Computed values

formula, space group, functional, magnetic moment [μB/atom]
Zr3Ni5, Cmcm, r2SCAN meta-GGA, 0.0